Calculations on NaSi₂BO₆ (space group I4̄) with DFT (r2SCAN) yield a heat of formation of -2.75 eV per atom.

With DFT (r2SCAN), we obtain for Cs₃Cu₈Se₆ (cesium copper selenide) (space group C2/m) a heat of formation of -0.56 eV per atom.

Calculations on Be6C2N (space group P-3m1) with DFT (r2SCAN) yield a heat of formation of -0.18 eV per atom.

With DFT (r2SCAN), we obtain for BaPtCd intermetallic (space group Pnma) a heat of formation of -0.71 eV per atom.

Calculations on LiBO₂ (space group C2/c) with r2SCAN+rVV10 yield a heat of formation of -2.55 eV per atom. Measurements on LiBO2 (P21/c) find a formation enthalpy of -1032.2 kJ/mol (298.15 K).

With DFT (r2SCAN), we obtain for Ca₅Ni₉Si₄ (calcium nickel silicide) (space group R3̄m) a heat of formation of -0.46 eV per atom.

With DFT-PBE, we obtain for FeI₂ (iron iodide) (space group P3̄m1) a heat of formation of -0.10 eV per atom. In the lab, it shows a formation enthalpy of -110 kJ/mol (CdI2 type).

With DFT-PBE, we obtain for AgVO3 (space group I-4m2) a heat of formation of -1.69 eV per atom.

With DFT-PBE, we obtain for LiNi₂F₅ (lithium nickel fluoride) (space group P1̄) a heat of formation of -2.00 eV per atom.

With r2SCAN+rVV10, we obtain for PdSeIBr (space group P-1) a heat of formation of -0.27 eV per atom.

Calculations on Li5Mg3MoO8F (space group P1) with DFT (r2SCAN) yield a heat of formation of -2.55 eV per atom.

With r2SCAN+D4, we obtain for Li₂PtS₂ (lithium platinum sulfide) (space group C2/m) a heat of formation of -1.06 eV per atom.

With r2SCAN+U+rVV10, we obtain for tetragonal perovskite KCrF₃ a heat of formation of -2.87 eV per atom.

With HSEsol, we obtain for BaMg₅Sb₄ (barium magnesium antimonide) (space group P3̄m1) a heat of formation of -0.70 eV per atom.

Calculations on CsCrSe₂ (cesium chromium selenide) (space group R3̄m) with r2SCAN+rVV10 yield a heat of formation of -1.09 eV per atom.

With DFT (r2SCAN), we obtain for TaW₄Sb₄ (tantalum tungsten antimonide) (space group I4/m) a heat of formation of 0.25 eV per atom.